Simulation summary

SiH<sub>2</sub>Cl<sub>2</sub> adsorbed on the CH<sub>2</sub>CHCH<sub>2</sub>-precovered Si-terminated CoSi<sub>2</sub>(111) surface (6.3 CH<sub>2</sub>CHCH<sub>2</sub>/nm²), surface cell area 1.12 nm² / r2SCAN+rVV10//rev-vdW-DF2 (remark: the same calculation in rev-vdW-DF2 missed its lab check on clean surfaces; the surface itself rearranges; the search may have missed a lower arrangement of the layer) / adsorption energy, with more negative values meaning stronger binding: -0.43 eV / weakening of adsorption relative to the clean surface (positive if weaker): -0.07 eV
amorphous SiO<sub>2</sub> surface carrying 4.1 × 10¹⁴ OH/cm², band of the O-H stretch of hydrogen-bonded OH bonded to Si (the 3rd highest in wavenumber of 3 such; one mode per cell) at the reacting site before the step O-H* + SiMe3Cl → O-SiMe3* + HCl, cell area 1.5 nm² / rev-vdW-DF2 (remark: one small patch, and a learned potential made the glass) / d<sub>avg</sub> of the bonds involved in the stretching mode: 0.986 Å
single Ti adatom on a free-standing pristine 1H-TaS<sub>2</sub> monolayer, at its adsorption site / rev-vdW-DF2 / Bader charge of Ti: 1.35 e / local magnetic moment on the Ti atom from Hirshfeld partitioning: 0.00 μB / total magnetic moment: 0 μB / shortest Ti-S distance: 2.23 Å / shortest Ti-Ta distance: 2.97 Å
amorphous Si2N2O, reaction Si-O + HCl → Si-Cl + H-O of one molecule with one Si-O bond, at one 1.64 Å bond picked as typical, with the attacked Si bonded to 1 O and 3 N, and the leaving O to 2 Si at an angle of 126° to the bond, before the molecule comes / r2SCAN+rVV10 (remark: a learned potential made the glass) / net Bader charge of the silicon atom under attack: 3.12 e / net Bader charge on the departing O: -1.63 e
SiF(CH<sub>3</sub>)<sub>3</sub> on the (110) surface of molybdenum / r2SCAN+rVV10//rev-vdW-DF2 (remark: the same calculation in rev-vdW-DF2 missed its lab check on binding energies) / harmonic Gibbs free energy of adsorption at 10 Pa and 200 °C: 0.48 eV / harmonic Gibbs free energy of adsorption at 10 Pa and 300 °C: 0.71 eV / harmonic Gibbs free energy of adsorption at 10 Pa and 400 °C: 0.94 eV
bare Si(100), with buckled dimers (p(2×2)), Cl atom (bonded to Si of the surface) of reacted SiH2Cl2 (split into ClH2Si (on Si) and Cl (on Si)), coverage 0.85 per nm² / PBEsol ΔSCF on r2SCAN+rVV10 geometries (remark: not checked against measurements; other products may be lower) / Cl 2p3/2 core-level shift with respect to Si-bound Cl in gaseous SiH<sub>2</sub>Cl<sub>2</sub>: -2.46 eV
rock-salt lanthanum monoselenide (space group No. 225), r2SCAN-relaxed structure / r²SCAN (remark: without dispersion, so weakly bound layers or chains may lie too far apart) / average Fermi velocity: 7.47 ×10⁵ m/s
heavily doped Ge (Fd-3m) with Te substituting for 0.781% of the host atoms (3.4×10²⁰ cm⁻³), neutral dopants in a periodic supercell, undoped r2SCAN lattice parameters, without SOC, CBM taken at L / HSE06 on r2SCAN geometries (remark: this method missed its lab check; the band is ill-defined, so it's taken as rigid; dopant states pin the Fermi level, so the carrier count is an estimate) / Fermi level position above the VBM: 1.067 eV / energy upshift ΔE of the fundamental absorption edge: 0.388 eV
amorphous In-Ga-Zn-O (In:Ga:Zn = 4:2:3), O atom (bonded to 2 In and 2 Zn at 1.98 to 2.22 Å), undefected host, quenched structure no. 4 / HSE06 on r2SCAN geometries (remark: such values missed their lab check; a learned potential made the glass) / nuclear quadrupole coupling constant C_Q of ¹⁷O: -3.06 MHz
free-standing (101)-cut membrane of rutile-structured SnO<sub>2</sub> (P42/mnm) comprising 6 cationic layers, both surfaces substituted, each with 1 × (3 O → 2 N) per 27 Å² / LDA on r2SCAN+rVV10 geometries (remark: not checked against measurements) / surface formation energy (mean of both faces, relative to the crystal and free NH3 and H2O at 0 K): 4.05 J/m^2 / energy relative to the bulk rutile (P42/mnm) phase and free NH3 and H2O at 0 K: 1146.6 meV per cation / substitution energy relative to the bare film per 3 O replaced with 2 N, with NH<sub>3</sub> as reactant and H<sub>2</sub>O as product (negative if favourable): 3.824 eV / absolute vacuum-level difference between the two surfaces: 0.00 eV
amorphous InGaZnO4 of low density (4.75 g/cm³), O atom (bonded to 2 In and 1 Ga; 3.37 Å from the defect) at an O vacancy (charge +2; the missing O was bonded to 3 In; nearest metals In at 2.3 Å, In at 2.5 Å, In at 2.7 Å, Ga at 3.2 Å and Ga at 3.6 Å) / LAK on r2SCAN geometries (remark: such values missed their lab check; a learned potential made the glass) / nuclear quadrupole coupling constant C_Q of ¹⁷O: 4.10 MHz
single Sn atom on suspended single-layer 1T-ZrS<sub>2</sub> with one V_S in the top face / RPBE on r2SCAN+rVV10 geometries (remark: the same calculation in r2SCAN+rVV10 missed its lab check) / adsorption energy at the most stable site, relative to the isolated atom (positive = bound): 2.38 eV / transition-state energy for penetration relative to the free atom: 0.86 eV / energy change from an adatom on the pristine sheet to the most stable site: -0.29 eV / ΔE<sub>TS</sub> for passing through the sheet (ref. adatom on pristine sheet): 2.95 eV
P42/nmc-phase Hf<sub>0.5</sub>Zr<sub>0.5</sub>O<sub>2</sub> with 6.25% Al and 3.12% Ge cation substitution, compensated by vacancies on 1.56% of the O sites, 0 GPa, Zr<sub>15</sub>Hf<sub>14</sub>Al<sub>2</sub>GeO<sub>63</sub> quasirandom supercell, single configuration / r2SCAN+rVV10 (remark: this method missed its lab check; the tetragonal cell is distorted, and is tetragonal only on average) / energy relative to the polar o-phase (Pca2_1): -19.5 meV per formula unit
[Ge(C<sub>6</sub>H<sub>4</sub>O<sub>2</sub>)(OH)<sub>3</sub>]⁻(aq), trigonal bipyramidal, singlet, ligand bound by 2 phenolic O; ligand, in any protonation state: catecholate / ωB97M-V/SMD//B3LYP-D4 with 12 explicit outer waters / total IAO charge on the outer water molecules: -0.27 e
Al<sub>2</sub>O<sub>3</sub>(0001) (α phase, clean surface), O atom (in C2H7OSi; bonded to H and Si, and to Al of the surface) of reacted SiMe3(OH) (split into C2H7OSi (on Al and O) and CH3 (on Al)), coverage = 0.73/nm2 / r2SCAN ΔSCF on r2SCAN+rVV10 geometries (remark: its lab check passed, but had no case like this; other products may be lower) / O 1s binding energy (referenced to the vacuum level of the adsorbate-free surface, calibrated to one measured line): 539.22 eV / O 1s relative binding energy (substrate line set to zero): 3.89 eV / initial-state component of the O 1s binding energy shift with respect to the substrate line: 2.87 eV / core-hole screening contribution to the O 1s BE shift relative to the substrate signal: 1.02 eV
SiMe2Cl2 adsorbed on bare RuAl(110), adsorbed without dissociation, 1.00/nm² / r2SCAN+rVV10 (remark: this method missed its lab check; at best metastable, as a reacted form is lower in r2SCAN+rVV10) / E<sub>ad</sub> (negative values indicate attraction to the surface): -0.97 eV
Ba(OH)⁺(g) → Ba(g) + OH⁺(g) / ωB97M-V//ωB97X-D3(BJ) (remark: not checked against measurements) / energy change on dissociation at 0 K: 12.98 eV
amorphous In-Ga-Zn-O (In:Ga:Zn = 10:1:1), In atom (bonded to 6 O at 2.07 to 2.58 Å), undefected host, quenched structure no. 2 / LAK on r2SCAN geometries (remark: such values missed their lab check, which had only other elements; a learned potential made the glass) / QCC C_Q for In-115: 287 MHz
2H-WSe2 (P63/mmc) with Nb on 3.12% of the W sites (5.0×10²⁰ cm⁻³), bulk layered crystal, periodic array of neutral dopants, at the undoped r2SCAN+rVV10 lattice, no spin-orbit coupling / TASK on r2SCAN+rVV10 geometries (remark: the same calculation in HSE06 missed its lab check; the sampled k-points may miss some valleys) / hole optical effective mass: 0.856 m_e / bare plasma energy: 0.901 eV
Ir(acac)3 adsorbed on Si-terminated IrSi(011) (axes b < a < c), acac: acetylacetonate / optB88-vdW//rev-vdW-DF2 (remark: the same calculation in rev-vdW-DF2 missed its lab check) / adsorption energy, with more negative values meaning stronger binding: -2.11 eV / formation energy w.r.t. Ir(s) + CH<sub>4</sub>(g) + H<sub>2</sub>O(g) + H<sub>2</sub>(g): 14.57 eV
amorphous In-Ga-Zn-O (In:Ga:Zn = 2:2:1), In atom (bonded to 5 O at 2.04 to 2.53 Å), undefected host, quenched structure no. 6 / r2SCAN with semicore states (remark: such values missed their lab check, which had only other elements; a learned potential made the glass) / QCC C_Q for In-115: -240 MHz
homogeneous gas-phase silylation step PtCl2(CO)2 + SiH2Cl2 → Pt(SiHCl2)Cl(CO)2 + HCl / transition-state theory with Eckart tunneling on CCSD(T)//ωB97X-D3(BJ) (remark: not checked against measurements; a lower saddle may exist; its basis overbinds saddles with such heavy atoms, so the barrier is probably too low) / base-10 logarithm of the limiting high-pressure rate constant k<sub>∞</sub> in cm³ molecule⁻¹ s⁻¹ at 100 °C: -31.6 / base-10 logarithm of the limiting high-pressure rate constant k<sub>∞</sub> in cm³ molecule⁻¹ s⁻¹ at 200 °C: -28.1 / base-10 logarithm of the limiting high-pressure rate constant k<sub>∞</sub> in cm³ molecule⁻¹ s⁻¹ at 300 °C: -25.8 / base-10 logarithm of the limiting high-pressure rate constant k<sub>∞</sub> in cm³ molecule⁻¹ s⁻¹ at 400 °C: -24.2
amorphous In-Ga-Zn-O (In:Ga:Zn = 1:3:6), Zn atom (bonded to 4 O; 2.98 Å from the defect) at an O vacancy holding one H (charge +1; as H on metal; the missing O was bonded to 1 In and 2 Zn; nearest metals Zn at 1.9 Å, In at 2.1 Å, Zn at 2.4 Å, Zn at 3.0 Å and Zn at 3.0 Å) / HSE06 on r2SCAN geometries (remark: such values missed their lab check; a learned potential made the glass) / ⁶⁷Zn quadrupole coupling constant (C_Q): -17.4 MHz
amorphous In-Ga-Zn-O (In:Ga:Zn = 5:1:6), O atom (bonded to 1 In and 3 Zn; 3.29 Å from the defect) at an O vacancy holding two H (charge +2; as one H on metal and a hydroxyl; the missing O was bonded to 1 In and 3 Zn; nearest metals Zn at 1.8 Å, In at 2.0 Å, Zn at 2.4 Å, Zn at 2.4 Å and In at 3.6 Å) / HSE06 on r2SCAN geometries (remark: such values missed their lab check; a learned potential made the glass; includes a lasting rearrangement of the glass) / nuclear quadrupole coupling constant C_Q of ¹⁷O: -1.93 MHz